Computed values

Sc2HfPd3Ge3 [Amm2], Sc(Pd)^{0} (4-fold site), supercell size: 36 atoms, reference: pure elements; PET-OMAD-S (machine-learned potential); defect formation enthalpy ΔHf: 0.82 eV